Crystal  Space group  Case  Theory  Remark  Result
HfSnSe4  P-1, #2  -  SG4  -  electronic DOS in a window of about ±0.4 eV centered on the Fermi energy 0.324 states/eV per atom
NbTe2  P63/mmc  -  LDA (VWN)  -  electronic DOS in a window of about ±0.4 eV centered on the Fermi energy 0.665 states/eV per atom
ordered PtGe0.5Sn0.5  Fdd2, #43  -  OFR2  -  electronic DOS in a window of about ±0.4 eV centered on the Fermi energy 0.409 states/eV per atom
Hf4AlC3  P63/mmc  -  MS-PBEl  -  electronic DOS in a window of about ±0.4 eV centered on the Fermi energy 0.215 states/eV per atom
Ti2Co3Ge  P63/mmc, #194  -  DFT-LDA  -  electronic DOS in a window of about ±0.4 eV centered on the Fermi energy 1.159 states/eV per atom
La5Cd2Sn  I4/mcm, #140  with the lattice vectors of La5Zn2Sn  SCAN+rVV10  -  electronic DOS in a window of about ±0.4 eV centered on the Fermi energy 1.117 states/eV per atom
Ni3Pd3Sn2  P21/m, #11  +4.5% [001]/[010] shear strain  r2SCAN meta-GGA  -  electronic DOS in a window of about ±0.4 eV centered on the Fermi energy 0.658 states/eV per atom; strain energy per atom 5.615 meV/atom; shear stress τ 2.695 GPa
Hf2Zr2NbS10  P3m1, #156  P = 1 GPa  OFR2  -  electronic DOS in a window of about ±0.4 eV centered on the Fermi energy 0.208 states/eV per atom
VSnPtSe6  Cm, #8  FM ordering  DFT-LDA  -  electronic DOS in a window of about ±0.4 eV centered on the Fermi energy 0.560 states/eV per atom; spin polarization near E_F 44.93 %; maximum atom-resolved spin moment 1.232 μB
Ta5NbMo6  Immm, #71  (100) plane strained biaxially by -4.5%  DFT-LDA  -  electronic DOS in a window of about ±0.4 eV centered on the Fermi energy 0.656 states/eV per atom
Cu4Ag2Al9  P-1, #2  -  SCAN+rVV10  -  electronic DOS in a window of about ±0.4 eV centered on the Fermi energy 0.300 states/eV per atom
Pd2P  Cmc21, #36  -  HSEsol  -  electronic DOS in a window of about ±0.4 eV centered on the Fermi energy 0.225 states/eV per atom
FePd2Zn  I4/mmm, #139  magnetic moments in a 90° spiral  rVV10  -  electronic DOS in a window of about ±0.4 eV centered on the Fermi energy 0.783 states/eV per atom; maximum atom-resolved spin moment 3.089 μB; total energy with respect to the ferromagnetically initialised state 72.47 meV per Fe atom
Mo2AsP  Pmm2  -  rSCAN  -  electronic DOS in a window of about ±0.4 eV centered on the Fermi energy 0.426 states/eV per atom
Ga2In2B2AsSb5  Pmm2, #25  P = 3 GPa  MS-PBEl  -  electronic DOS in a window of about ±0.4 eV centered on the Fermi energy 0.049 states/eV per atom
MnV5B8  C2  -1.5% biaxial strain in the (100) plane  HSE06 hybrid DFT  -  electronic DOS in a window of about ±0.4 eV centered on the Fermi energy 0.236 states/eV per atom; spin polarization near E_F -0.06 %
Pt3In7  Im-3m  -  DFT (PBEsol)  doubtful  electronic DOS in a window of about ±0.4 eV centered on the Fermi energy 0.284 states/eV per atom
IrCr2SbO8  Cmmm, #65  -  DFT (PBEsol)  -  electronic DOS in a window of about ±0.4 eV centered on the Fermi energy 0.273 states/eV per atom; spin polarization near E_F 78.37 %; maximum atom-resolved spin moment 2.309 μB
Ti5Ir6Cu  Immm, #71  -  HSE06 hybrid DFT  -  electronic DOS in a window of about ±0.4 eV centered on the Fermi energy 0.384 states/eV per atom
Hf3TiC2S2  P-6m2  -  TASK  -  electronic DOS in a window of about ±0.4 eV centered on the Fermi energy 0.221 states/eV per atom
InSb4Te7  P-3m1, #164  (0001) plane strained biaxially by +0.8%  r2SCAN+D3(BJ)  -  electronic DOS in a window of about ±0.4 eV centered on the Fermi energy 0.240 states/eV per atom; strain energy per atom 0.992 meV/atom; average in-plane stress (tensile positive) 0.538 GPa
TiVSn2S8  P-3m1, #164  -  rVV10  -  electronic DOS in a window of about ±0.4 eV centered on the Fermi energy 0.315 states/eV per atom; spin polarization near E_F 60.86 %; modulus of rigidity (Hill average) 21.25 GPa; E_VRH 54.10 GPa; elastic stiffness coefficient c11 120.4 GPa; elastic stiffness coefficient c12 35.47 GPa
MnNi2Al3  P4/mmm  -  DFT (PBEsol)  -  electronic DOS in a window of about ±0.4 eV centered on the Fermi energy 0.476 states/eV per atom; modulus of rigidity (Hill average) 86.09 GPa; E_VRH 219.7 GPa; elastic stiffness coefficient c11 263.2 GPa; elastic stiffness coefficient c12 100.1 GPa; elastic stiffness coefficient c13 139.7 GPa
Cu2SnBi  P-6m2, #187  -  r2SCAN meta-GGA  -  electronic DOS in a window of about ±0.4 eV centered on the Fermi energy 0.359 states/eV per atom; E_rel (reference: P-3m1 ordering, 50% unlike pairs) 1.708 meV/atom
W5Mo7  P2/m  -  r2SCAN-L  doubtful  electronic DOS in a window of about ±0.4 eV centered on the Fermi energy 0.542 states/eV per atom
AgCu2O4  Imma, #74  -  MS0  -  electronic DOS in a window of about ±0.4 eV centered on the Fermi energy 0.412 states/eV per atom
TiW2NbCo8  P3m1, #156  -  DFT (PBEsol)  -  electronic DOS in a window of about ±0.4 eV centered on the Fermi energy 1.471 states/eV per atom; spin polarization near E_F -3.08 %; maximum atom-resolved spin moment 0.428 μB
Nb2WHfO8  Cmmm, #65  -  optB86b-vdW  -  electronic DOS in a window of about ±0.4 eV centered on the Fermi energy 0.490 states/eV per atom
Hf4GaSe8  F-43m, #216  -  AM05  -  electronic DOS in a window of about ±0.4 eV centered on the Fermi energy 0.448 states/eV per atom
CdO  Fm-3m  -  DFT-LDA  -  electronic DOS in a window of about ±0.4 eV centered on the Fermi energy 0.307 states/eV per atom
C14H8CuAs6O2  P-1  at 3 GPa  HSE06+D3(BJ)  -  electronic DOS in a window of about ±0.4 eV centered on the Fermi energy 0.072 states/eV per atom
V2GaS4  I41/amd, #141  under uniaxial strain of +1% in the [110] direction  HSE06 hybrid DFT  doubtful: the run may have ended in a false, metastable or unconverged electronic or spin state  electronic DOS in a window of about ±0.4 eV centered on the Fermi energy 0.172 states/eV per atom